Simulation summary

P-4m2 InAlP2 with 3.4×10²⁰ Be atoms/cm³ occupying 3.12% of the Al positions, ordered alloy, periodically repeated neutral dopants, lattice constants fixed at the undoped r2SCAN values, no SOC by TASK on r²SCAN geometries (remark: not checked against measurements) => energy of the conduction valley at 0.21 of the way from Γ to Z relative to the band edge (undoped host) 0.109 eV, change on doping in the energy of the conduction valley at 0.21 of the way from Γ to Z relative to the band edge -0.008 eV, energy of the conduction valley at R relative to the band edge (undoped host) 0.103 eV, change on doping in the energy of the conduction valley at R relative to the band edge -0.019 eV
InAlP2 in the P-4m2 structure with 12.5% Ge occupancy of the Al sublattice (1.4×10²¹ cm⁻³), ordered alloy, periodically repeated neutral dopants, lattice constants fixed at the undoped r2SCAN values, no SOC by HSE06 on r²SCAN geometries (remark: not checked against measurements) => energy of the conduction valley at 0.21 of the way from Γ to Z relative to the band edge (undoped host) 0.136 eV, change on doping in the energy of the conduction valley at 0.21 of the way from Γ to Z relative to the band edge -0.027 eV, energy of the conduction valley at R relative to the band edge (undoped host) 0.327 eV, change on doping in the energy of the conduction valley at R relative to the band edge 0.014 eV